- pentatungsten trisilicide [I4/mcm], vacancy on the W sublattice, the 4b W site: PBEsol + dilute-defect thermodynamics (remark: not checked against measurements) effective energy of formation of the defect at low temperature, stoichiometric crystal 0.61 eV
- Ni5Al3 [Cmmm], Al-on-Ni antisite, the 2a Ni site, with the a axis shorter than b: PBEsol + dilute-defect thermodynamics (remark: not checked against measurements) effective energy of formation of the defect at low temperature, stoichiometric crystal 0.46 eV
- CoSi [P213], Si on Co's site: RPBE + dilute-defect thermodynamics (remark: not checked against measurements; may not be converged with the cell's size) effective energy of formation of the defect at low temperature, stoichiometric crystal 3.53 eV
- CoSi2 [Fm-3m], Si vacancy: r²SCAN + dilute-defect thermodynamics (remark: not checked against measurements) effective energy of formation of the defect at low temperature, stoichiometric crystal 2.32 eV
- zirconium trialuminide [Pm-3m], vacancy on the Zr sublattice: RPBE + dilute-defect thermodynamics (remark: not checked against measurements) effective energy of formation of the defect at low temperature, stoichiometric crystal 0.51 eV
- nickel disilicide [Fm-3m], vacancy on the Si sublattice: RPBE + dilute-defect thermodynamics (remark: not checked against measurements; the real crystal may never be dilute in its defects) effective energy of formation of the defect at low temperature, stoichiometric crystal 0.69 eV
- Al6Re [Cmcm], Al-on-Re antisite: PBEsol + dilute-defect thermodynamics (remark: not checked against measurements) effective energy of formation of the defect at low temperature, stoichiometric crystal 1.28 eV
- lutetium monosilicide [Cmcm], vacancy on the Si sublattice: r²SCAN + dilute-defect thermodynamics (remark: not checked against measurements) effective energy of formation of the defect at low temperature, stoichiometric crystal 2.11 eV
- Al3V [I4/mmm], V on Al's site, the 2b Al site, D022 structure: r²SCAN + dilute-defect thermodynamics (remark: not checked against measurements; it's magnetic in only some functionals) effective energy of formation of the defect at low temperature, stoichiometric crystal 1.37 eV
- Zr3Al [Pm-3m], vacancy on the Al sublattice: PBEsol + dilute-defect thermodynamics (remark: not checked against measurements) effective energy of formation of the defect at low temperature, stoichiometric crystal 2.25 eV
- ZrAl [Cmcm], Al vacancy: RPBE + dilute-defect thermodynamics (remark: not checked against measurements; it's magnetic in only some functionals) effective energy of formation of the defect at low temperature, stoichiometric crystal 2.01 eV
- titanium trialuminide [I4/mmm], vacancy on the Al sublattice, the 2b Al site, D022 structure: RPBE + dilute-defect thermodynamics (remark: not checked against measurements) effective energy of formation of the defect at low temperature, stoichiometric crystal 2.09 eV
- niobium trialuminide [I4/mmm], Nb-on-Al antisite, the 2b Al site, D022 structure: PBEsol + dilute-defect thermodynamics (remark: not checked against measurements) effective energy of formation of the defect at low temperature, stoichiometric crystal 1.75 eV
- Ni2Al3 [P-3m1], Al-on-Ni antisite: r²SCAN + dilute-defect thermodynamics (remark: not checked against measurements) effective energy of formation of the defect at low temperature, stoichiometric crystal 0.61 eV
- HfSi [Pnma], Hf vacancy: r²SCAN + dilute-defect thermodynamics (remark: not checked against measurements) effective energy of formation of the defect at low temperature, stoichiometric crystal 2.21 eV
- scandium monosilicide [Cmcm], Sc-on-Si antisite: PBEsol + dilute-defect thermodynamics (remark: not checked against measurements) effective energy of formation of the defect at low temperature, stoichiometric crystal 4.19 eV
- Ru2Si [Pnma], Si-on-Ru antisite, the 4c Ru site whose nearest neighbor is Si at 2.45 Å: PBEsol + dilute-defect thermodynamics (remark: not checked against measurements) effective energy of formation of the defect at low temperature, stoichiometric crystal 1.02 eV
- HfSi2 [Cmcm], Si vacancy, the 4c Si site whose nearest neighbor is Si at 2.39 Å: PBEsol + dilute-defect thermodynamics (remark: not checked against measurements) effective energy of formation of the defect at low temperature, stoichiometric crystal 0.82 eV
- Cu2Al3 [P-3m1], Al vacancy, the 2d Al site: r²SCAN + dilute-defect thermodynamics (remark: not checked against measurements) effective energy of formation of the defect at low temperature, stoichiometric crystal 0.84 eV
- AuAl2 [Fm-3m], Al vacancy: PBEsol + dilute-defect thermodynamics (remark: not checked against measurements) effective energy of formation of the defect at low temperature, stoichiometric crystal 1.55 eV
- Al3Ni [Pnma], vacancy on the Ni sublattice: PBEsol + dilute-defect thermodynamics (remark: not checked against measurements) effective energy of formation of the defect at low temperature, stoichiometric crystal 1.05 eV
- nickel monoaluminide [Pm-3m], interstitial Ni: RPBE + dilute-defect thermodynamics (remark: not checked against measurements; a host atom left its site as it relaxed; may not be converged with the cell's size) effective energy of formation of the defect at low temperature, stoichiometric crystal 3.80 eV
- PtAl [P213], interstitial Pt: r²SCAN + dilute-defect thermodynamics (remark: not checked against measurements) effective energy of formation of the defect at low temperature, stoichiometric crystal 4.29 eV
- Pd2Al3 [P-3m1], Pd-on-Al antisite, the 2d Al site: RPBE + dilute-defect thermodynamics (remark: not checked against measurements) effective energy of formation of the defect at low temperature, stoichiometric crystal 2.05 eV
- titanium disilicide [Cmcm], Ti-on-Si antisite, the 4c Si site whose nearest neighbor is Si at 2.51 Å: RPBE + dilute-defect thermodynamics (remark: not checked against measurements) effective energy of formation of the defect at low temperature, stoichiometric crystal 2.79 eV
- lanthanum disilicide [I41/amd], off-center substitutional La at the Si site: PBEsol + dilute-defect thermodynamics (remark: not checked against measurements) effective energy of formation of the defect at low temperature, stoichiometric crystal 5.85 eV
- PdAl [P213], interstitial Pd: RPBE + dilute-defect thermodynamics (remark: not checked against measurements) effective energy of formation of the defect at low temperature, stoichiometric crystal 3.22 eV
- Al2Ti [Cmmm], Ti-on-Al antisite, the 2d Al site, with the a axis shorter than b: RPBE + dilute-defect thermodynamics (remark: not checked against measurements; it's magnetic in only some functionals) effective energy of formation of the defect at low temperature, stoichiometric crystal 1.25 eV
- Al5Mo [R-3c], interstitial Al: RPBE + dilute-defect thermodynamics (remark: not checked against measurements; a host atom left its site as it relaxed; may depend on the cell's size) effective energy of formation of the defect at low temperature, stoichiometric crystal 4.31 eV
- Rh2Si [Pnma], Rh-on-Si antisite: r²SCAN + dilute-defect thermodynamics (remark: not checked against measurements) effective energy of formation of the defect at low temperature, stoichiometric crystal 1.42 eV
- Al8Mo3 [C2/m], interstitial Al, cell with β = 101°: r²SCAN + dilute-defect thermodynamics (remark: not checked against measurements; a host atom left its site as it relaxed; may not be converged with the cell's size) effective energy of formation of the defect at low temperature, stoichiometric crystal 3.91 eV
- calcium disilicide [R-3m], off-center substitutional Si at the Ca site: r²SCAN + dilute-defect thermodynamics (remark: not checked against measurements) effective energy of formation of the defect at low temperature, stoichiometric crystal 1.89 eV